Calculated properties

DFT-PBEsol predicts that the C11b MoSi2(110)/C11b MoSi2(110) interface containing 7.1 × 10¹⁴ Cl atoms/cm² (listed from the bottom up, close-packed rows parallel) (remark: the same calculation in r2SCAN missed its lab check; an idealized interface) has a work of separation W_sep at the weakest plane of 0.62 J/m². LAK on r²SCAN geometries gives a Zn atom (bonded to 4 O; 3.75 Å from the defect) at an O vacancy (charge 0; the missing O was bonded to 1 Ga and 2 Zn; nearest metals Ga at 1.5 Å, Zn at 1.6 Å, Zn at 1.7 Å, Zn at 3.2 Å and Ga at 3.3 Å) in a-InGaZnO (In:Ga:Zn = 1:1:2) (remark: such values missed their lab check; a learned potential made the glass) a C_Q (e²qQ/h) of ⁶⁷Zn of 26.6 MHz. TASK on r²SCAN geometries predicts that W-doped InGaZnO4 (R3m, 11.1% of In sites substituted, 1.4×10²¹ cm⁻³) (crystal with Ga and Zn in separate layers, periodic array of neutral dopants, at the undoped r2SCAN lattice, site symmetry m, no spin-orbit coupling) (remark: the same calculation in HSE06 missed its lab check; dopant states pin the Fermi level, so the carrier count is an estimate) has a calculated shift in bandgap energy from the undoped to the doped crystal (host-like band edges) of 0.042 eV. DFT-r2SCAN gives an extra Co atom in porous organosilicate glass (SiCOH) with two methyl groups to three Si (charge -1, mean over cells' lowest sites) (remark: the glass is a bond-switching model) a net Bader charge of Co of 0.33 e and a total magnetisation of 2 μB. r²SCAN+rVV10 gives the band of the bend of OH bonded to Si (mixed with the Si-O stretch of OH bonded to Si; motion of the slab's own bonds; the higher in wavenumber of 2 such; one mode per cell) at the reacting site before the step O-H* + SiMe3Cl → O-SiMe2Cl* + CH4 on amorphous SiO2 with 4.1 OH/nm² (1.5 nm² cell) (remark: not checked against measurements; one small patch, and a learned potential made the glass; less sure, as it couples to atoms that were held) an infrared intensity per cell for polarization perpendicular to the surface of 79 km/mol. ωB97M-V/SMD//B3LYP-D4 predicts that aqueous Si(NH2)3-SiH3 (before any attack on the bond shown by the dash) has a Wiberg bond index of the Si–Si bond to the leaving group of 0.89, an IAO partial charge of the central Si of 1.40 e, an IAO partial charge of the leaving silicon atom of 0.28 e, a HOMO level of -9.046 eV and an orbital energy of the possibly diffuse LUMO of 1.002 eV. ωB97M-V without VV10//ωB97X-D3(BJ) predicts that gaseous SiF2(NiPr2) (name: (diisopropylamido)difluorosilicon) (remark: not checked against measurements) has an α_iso (static, electronic) of 16.4 Å³. a collision-limit estimate on ωB97M(2)//PBE0-D3(BJ) predicts that the gas-phase reaction B(iBu)Cl2 → BCl2 + iBu (remark: not checked against measurements) has a maximum possible log10 k∞ at 200 °C, k∞ in s⁻¹ of -28.8, a maximum possible log10 k∞ at 300 °C, k∞ in s⁻¹ of -20.3 and a maximum possible log10 k∞ at 400 °C, k∞ in s⁻¹ of -14.3. transition-state theory on HSE06-D3(BJ)//r²SCAN+rVV10 (no better than guessing on published processes) gives the initial uptake of BCl3 with no inhibitor on Si(110), with one H on each top Si atom versus amorphous SiO2 with 4.1 OH per nm² (precursor at 10 Pa) (remark: r2SCAN+rVV10 missed its lab check on sticking probabilities; first steps on ideal surfaces, not a film's selectivity; one patch of a glass that a learned potential made; the limits are for a further step that takes 1 s or no time; the slab has a lower form; this approach missed its lab check on selectivity) a lower limit of log10 of the uptake rate on H-terminated Si(110) over that on SiO2 (400 °C) of -15.1, a lower limit of log10 of the uptake rate on H-terminated Si(110) over that on SiO2 (500 °C) of -13.1, a lower limit of log10 of the uptake rate on H-terminated Si(110) over that on SiO2 (600 °C) of -11.6, a upper limit of log10 of the uptake rate on H-terminated Si(110) over that on SiO2 (400 °C) of -8.5, a upper limit of log10 of the uptake rate on H-terminated Si(110) over that on SiO2 (500 °C) of -7.4 and a upper limit of log10 of the uptake rate on H-terminated Si(110) over that on SiO2 (600 °C) of -6.5. B2GP-PLYP-D3(BJ)//ωB97X-D3(BJ) gives the gas-phase dissociation BF(OH) → B(OH) + F (remark: not checked against measurements) a bond dissociation energy at 0 K of 5.14 eV. HSE06+D3(BJ) gives a near-interface O dangling bond back-bonded to two Hf for amorphous HfO2 on monolayer MoS2 (1.2 Å into the amorphous HfO2 from interface 1) (remark: one site in one model) an integrated spin density in charge state -1 of 0.00 μB, a d(O–Hf), shortest bond of the O atom, q = -1 of 1.972 Å and a Q(O) from IAO analysis, charge state -1 of -0.78 e. HSE06 + a hydrogenic model with r²SCAN's band mass predicts that interstitial Cu in zinc-blende GaAs [F-43m] (remark: a lower state may be missing; spin-orbit coupling matters here, and is left out; less sure for a partly filled d or f shell; this method missed its lab check) has an E(1+/0) - E_VBM of 1.36 eV and an E_CBM - E(1+/0) of 0.00 eV. As measured, GaAs (F-43m) has a defect level below the conduction band of 0.07 eV (for Cu, single donor, interstitial) and a defect level below the conduction band of 0.07 eV (for Cu, interstitial, single donor). ωB97M-V//ωB97X-D3(BJ) gives the reactant complex of the gas-phase ligand exchange Ru(C2H5)Cp(CO)2 + AlCl3 → Ru(C2H5)Cl(CO)2 + AlCpCl2 (singlet) (remark: not checked against measurements) a relative enthalpy at 298 K (vs. separated reactants) of -58.7 kJ/mol. PBEsol ΔSCF on HSE06 geometries predicts that an O atom (bonded to 1 Zn at 2.01 Å, 1 In at 2.06 Å and 2 Hf at 2.23 to 2.58 Å; 0.5 Å into the amorphous InGaZnO4 from the interface) in a stack of a-HfO2-coated a-InGaZnO4 (remark: atoms' shifts narrowly missed their lab check; one small model of the interface) has an O 1s core-electron binding energy shift (ΔCEBE), with the a-InGaZnO4 interior average set to zero of -0.61 eV, an initial-state O 1s CLS (vs. a-InGaZnO4 interior average) of -0.49 eV and a total minus initial-state O 1s core-level shift (both relative to the mean line inside the amorphous InGaZnO4) of -0.12 eV. DFT-r2SCAN gives F_O-H_i in monoclinic ZrO2 [No. 14] (charge 0, at a 3-fold site of O, C1 symmetry, local vibrational mode: the 2nd highest of 3) a harmonic frequency ω of 1328 cm⁻¹, a vibrational wavenumber in the harmonic approximation using a cell with 72 sites and a single k point of 1322 cm⁻¹ and a harmonic vibrational frequency of the deuterated defect (H → D) of 954 cm⁻¹. r²SCAN+rVV10 gives tetragonal (P42/nmc) Hf0.5Zr0.5O2 with N on 6.25% of the anion sites and compensating vacancies on 3.12% of the O sites (stress-free, one quasi-random Hf16Zr16O58N4 cell) (remark: this method missed its lab check; the tetragonal cell is distorted, and is tetragonal only on average; the cell is held, and may deform if free) a mean static dielectric constant at fixed strain of 38.0, an ε_min^S (static, smallest principal value) of 22.4, an intermediate principal component of the static permittivity tensor (clamped) of 45.2 and a highest principal component of the static clamped-strain permittivity of 46.4.